formula  space group  system  functional  remark  result  measured
Ti3Sn  Pm-3m, No. 221  biaxial ε∥ = +1.6%, (001) plane  r²SCAN+SOC  -  electronic DOS in a window of about ±0.2 eV centered on the Fermi energy 1.257 states/eV per atom; mean Fermi velocity ⟨vF⟩ 2.050 10⁵ m/s; strain energy 2.091 meV/atom; average in-plane stress (tensile positive) 1.042 GPa  -
GaAl4Sb5  I-4m2  -  GGA-PBEsol  -  stiffness matrix element C13 39.98 GPa; stiffness matrix element C33 79.44 GPa; stiffness matrix element C44 37.04 GPa; νH 0.268; empirical Vickers hardness estimate 4.423 GPa; longitudinal wave velocity of the polycrystalline aggregate 4.549 km/s  -
ordered Sn2.5Ge0.5C2  Cm, No. 8  -  r²SCAN+SOC  -  electronic DOS in a window of about ±0.2 eV centered on the Fermi energy 0.040 states/eV per atom  -
Al2InGaPSb3  Amm2  -  MACE-MPA-0 (machine-learned potential)  -  incompressibility 50 GPa  -
Pb7ZnTe8  Pmmm, No. 47  -  HSE  -  density ρ 7.911 g cm⁻³; mean nearest-neighbor separation 3.158 Å; lattice constant a 4.505 Å; unit-cell parameter b 6.487 Å; c 18.22 Å; average distance from the Zn site to its 6 nearest neighbors 3.053 Å  -
BaC2  C2/c  -  r²SCAN  -  lattice constant a 7.569 Å; unit-cell parameter b 4.781 Å; density ρ 3.822 g cm⁻³; mean nearest-neighbor separation 1.824 Å; avg. distance from Ba to its 8 NNs 3.068 Å  BaC2 (tetragonal, I4/mmm): density = 3.895 g/cm³ (X-ray)
WCoCu  Imm2, No. 44  -  HISS  -  volume per atom 12.1 A^3/atom  -
Pt4Ni6LiAu  I4/mmm, No. 139  in the unit cell of Pt4Pd6LiAu  TM  -  electronic DOS in a window of about ±0.4 eV centered on the Fermi energy 1.230 states/eV per atom; spin polarisation of the electronic states near the Fermi level -57.56 %; highest spin magnetic moment among all atomic sites 0.855 μ_B  -
AlSiS  R-3m  at 4 GPa  r²SCAN+D3(BJ)  -  softest optical mode frequency at q = 0 (negative if unstable) 85.68 cm^-1; orientation-averaged phonon thermal conductivity at room temperature 28.57 W/mK; lattice contribution to the thermal conductivity normal to the c axis at room temperature 37.62 W/mK; lattice thermal conductivity κL along c at room temperature 10.49 W/mK; κl,avg (300 K, no isotope scattering) 29.16 W/mK  -
NaCaLaF6  P3, No. 143  biaxial ε∥ = -1%, (0001) plane  GGA-PBEsol  -  static dielectric constant κ 9.9  -
TiTaNiAu  P4mm, No. 99  -  SevenNet-l3i5 (machine-learned potential)  -  stiffness matrix element C44 43.81 GPa; νH 0.414; longitudinal wave velocity of the polycrystalline aggregate 4.349 km/s; polycrystalline transverse sound velocity 1.666 km/s; Debye temperature derived from elastic moduli 223.2 K  -
CsK3Te2  P-4m2  -  B1WC  -  computed minimum direct band gap 2.922 eV  -
MgOF  C2/m, No. 12  -  vdW-DF-cx  without LO-TO splitting  highest-frequency Γ mode without LO–TO splitting 949 cm^-1  -
BaMgCu2P2  P-3m1, No. 164  biaxial ε∥ = +0.5%, (11-20) plane  HSE12s  -  volume per atom 19.1 A^3/atom  -
BaLuPd2P2  P-3m1  -  revTPSS  -  electronic DOS in a window of about ±0.2 eV centered on the Fermi energy 0.290 states/eV per atom  -
Ti3SSe3Te2  P3m1, No. 156  -  HSE06+D3(BJ)  -  ΔEf -1.18 eV per atom  -
BaNi3Ga2  P6/mmm  -  r²SCAN  without LO-TO splitting  highest-frequency Γ mode without LO–TO splitting 252 cm^-1  -
LuRh2PtB  P4/mmm, No. 123  -  GGA-PBEsol  -  stiffness matrix element C33 409.7 GPa; stiffness matrix element C44 63.99 GPa; νH 0.312; longitudinal wave velocity of the polycrystalline aggregate 4.949 km/s; polycrystalline transverse sound velocity 2.588 km/s; Debye temperature derived from elastic moduli 354.8 K  -
HgZnCdSe3  Cc, No. 9  uniaxial [010] strain of +2%, laterally clamped  TPSSh  -  computed minimum direct band gap 0.890 eV  -
Cd2Zn2S3Se  Pmm2  -  AM05  -  volume per atom 22.9 A^3/atom  -
LiRh2Al  Fm-3m  on the lattice of MnRh2Al  r²SCAN+SOC  -  electronic DOS in a window of about ±0.2 eV centered on the Fermi energy 0.649 states/eV per atom  -
CaSnTeO6  P312, No. 149  -  optPBE-vdW  -  ΔEf -1.94 eV per atom  -
Y2AlN3  Immm  +2.4% biaxial strain in the (010) plane, other dimensions held  GGA-PBEsol  without LO-TO splitting  highest-frequency Γ mode without LO–TO splitting 540 cm^-1  -
Ge5Si  P2_1, No. 4  -  r²SCAN  -  softest optical mode frequency at q = 0 (negative if unstable) 64.21 cm^-1  -